First-principles data

At the r²SCAN+rVV10 level, a (10-10)-oriented surface of Pr3RhTe4 (space group P3_2, No. 145) shows a surface energy of 0.84 J/m2.

According to r²SCAN+rVV10, Th2N2ClF (space group R-3m, No. 166) has a density of 8.05 g/cm³, an energy above competing phases of 87 meV/atom and a cohesive energy of 6.84 eV/atom.